CaGa2Sb2O7 (R32) by r2SCAN → isochoric specific heat at 298 K 0.435 J/(g K)
indium manganite (P6_3/mmc), oxygen 1s core state, reference: IrO2, in space group 136 by r2SCAN → binding energy from the valence band top 529.73 eV, binding energy shift -0.27 eV, initial state part of the shift -1.22 eV, screening part of the shift 0.95 eV
tetragonal lanthanum oxychloride, 300 K by r2SCAN → median speed (heat carriers along the worst direction) 1.6 km/s, median lifetime (heat carriers along the worst direction) 9.8 ps
Sc2TeSe2 (Immm), n-type carriers by HSE06 with spin–orbit coupling → Seebeck coefficient at 300 K (doping 1e+18 per cm³) -514 μV/K, Seebeck coefficient at 300 K (doping 1e+19 per cm³) -322 μV/K, Seebeck coefficient at 300 K (doping 1e+20 per cm³) -160 μV/K, Seebeck coefficient at 300 K (doping 1e+21 per cm³) -44 μV/K
ordered GaSb0.75As0.25 (P-43m), n-type carriers by HSE06 with spin–orbit coupling → Seebeck coefficient at 900 K (doping 1e+18 per cm³) -85 μV/K, Seebeck coefficient at 900 K (doping 1e+19 per cm³) -181 μV/K, Seebeck coefficient at 900 K (doping 1e+20 per cm³) -94 μV/K
RbCd(CO3)F (P-6c2) by r2SCAN → refractive indices for light polarised (across c) 1.639, refractive indices for light polarised (along c) 1.516
ordered Ge0.125Si0.875 (P-43m) by r2SCAN → band edge's slope at 300 K (valence edge at a fixed lattice) 0.13 meV/K, band edge's zero point shift (valence edge at a fixed lattice) 33 meV, band edge's shift at 300 K (valence edge at a fixed lattice) 55 meV
dolomite-type MgSn(BO3)2, 300 K by r2SCAN → lattice thermal conductivity (a) 18 W/(m K), lattice thermal conductivity (b) 18 W/(m K), lattice thermal conductivity (c) 12 W/(m K)
BaCaMgAs2 (Cmc21) by r2SCAN and r2SCAN+rVV10 → refractive indices for light polarised (along a) 2.844, refractive indices for light polarised (along b) 2.861, refractive indices for light polarised (along c) 2.827
Nb2Si2O8(SO4) (Cc) by r2SCAN (remark: signs depend on the cell's orientation) → piezoelectric strain coefficient (d31) 0.0 pC/N, piezoelectric strain coefficient (d32) -0.2 pC/N, piezoelectric strain coefficient (d33) -0.7 pC/N, piezoelectric strain coefficient (d35) 1.5 pC/N
Bi3ScO7 (C2221) by r2SCAN with spin–orbit coupling (remark: The undoped crystal's own electrons and holes change the coefficient by 10 μV/K or more up to 10²⁰ per cm³ at 300 K, up to 10²¹ at 600 K and up to 10²¹ at 900 K, and the second set's often at heavier doping and lower temperature too. Those values, of which some even have their sign reversed, hang on the overlap, and on giving electrons and holes the same relaxation time. r2SCAN can close a real gap. HSE06 gives these bands a gap of 0.12 eV) → undoped carriers of each sign (300 K) 6.5e+19 per cm³, undoped carriers of each sign (600 K) 1.8e+20 per cm³, undoped carriers of each sign (900 K) 4.1e+20 per cm³
Rb2LuScS4 (P-3m1), at 300 K by r2SCAN+rVV10 → frequency below which heat is carried in 100 nm grains (50%) 75 cm-1, frequency below which heat is carried in 100 nm grains (90%) 207 cm-1